Computed values

According to r2SCAN+SOC, Cu2Ca3Br8 [C2/m, No. 12] has a spin-orbit-induced spin splitting in the valence band of 0.00 meV, a valence-band spin-splitting strength αv of 0.00 eV Å, a spin-splitting energy ΔE (CB) of 0.00 meV and a SOC-induced spin-splitting parameter α (conduction band) of 0.00 eV Å.
At the r2SCAN+SOC level, C12H17NO3 [P-1] shows a spin-orbit-induced spin splitting in the valence band of 0.00 meV, a valence-band spin-splitting strength αv of 0.00 eV Å, a spin-splitting energy ΔE (CB) of 0.00 meV and a SOC-induced spin-splitting parameter α (conduction band) of 0.00 eV Å.
According to r2SCAN+SOC, C22H18Ag4N4O8 [P-1, No. 2] has a spin-orbit-induced spin splitting in the valence band of 0.00 meV, a valence-band spin-splitting strength αv of 0.00 eV Å, a spin-splitting energy ΔE (CB) of 0.00 meV and a SOC-induced spin-splitting parameter α (conduction band) of 0.00 eV Å.
At the r2SCAN+SOC level, Cs2K5O2Cl3 [I4/mmm] shows a spin-orbit-induced spin splitting in the valence band of 0.00 meV, a valence-band spin-splitting strength αv of 0.00 eV Å, a spin-splitting energy ΔE (CB) of 0.00 meV and a SOC-induced spin-splitting parameter α (conduction band) of 0.00 eV Å.
According to r2SCAN+SOC, C12H11NO6 [P-1] has a spin-orbit-induced spin splitting in the valence band of 0.00 meV, a valence-band spin-splitting strength αv of 0.00 eV Å, a spin-splitting energy ΔE (CB) of 0.00 meV and a SOC-induced spin-splitting parameter α (conduction band) of 0.00 eV Å.
According to r2SCAN+SOC, GaMg2BiO6 [R3, No. 146] has a spin-orbit-induced spin splitting in the valence band of 11 meV and a spin-splitting energy ΔE (CB) of 0.00 meV.
According to r2SCAN+SOC, CaAl2(CO3)2(OH)4·4H2O [P-1] has a spin-orbit-induced spin splitting in the valence band of 0.00 meV, a valence-band spin-splitting strength αv of 0.00 eV Å, a spin-splitting energy ΔE (CB) of 0.00 meV and a SOC-induced spin-splitting parameter α (conduction band) of 0.00 eV Å.
According to r2SCAN+SOC, ZnHfN2 [I-42d] has a spin-orbit-induced spin splitting in the valence band of 100 meV, a spin-splitting energy ΔE (CB) of 10 meV and a SOC-induced spin-splitting parameter α (conduction band) of 0.22 eV Å.
At the r2SCAN+SOC level, TlK2RbBr4 [P2/m, No. 10] shows a spin-orbit-induced spin splitting in the valence band of 0.00 meV, a valence-band spin-splitting strength αv of 0.00 eV Å, a spin-splitting energy ΔE (CB) of 0.00 meV and a SOC-induced spin-splitting parameter α (conduction band) of 0.00 eV Å.
At the r2SCAN+SOC level, PN4H8Cl [Pbcn, No. 60] shows a spin-orbit-induced spin splitting in the valence band of 0.00 meV, a valence-band spin-splitting strength αv of 0.00 eV Å, a spin-splitting energy ΔE (CB) of 0.00 meV and a SOC-induced spin-splitting parameter α (conduction band) of 0.00 eV Å.
According to r2SCAN+SOC, HfRb2Se3 [Cmcm, No. 63] has a spin-orbit-induced spin splitting in the valence band of 0.00 meV, a valence-band spin-splitting strength αv of 0.00 eV Å, a spin-splitting energy ΔE (CB) of 0.00 meV and a SOC-induced spin-splitting parameter α (conduction band) of 0.00 eV Å.
At the r2SCAN+SOC level, C5H6N4 [P-1] shows a spin-orbit-induced spin splitting in the valence band of 0.00 meV, a valence-band spin-splitting strength αv of 0.00 eV Å, a spin-splitting energy ΔE (CB) of 0.00 meV and a SOC-induced spin-splitting parameter α (conduction band) of 0.00 eV Å.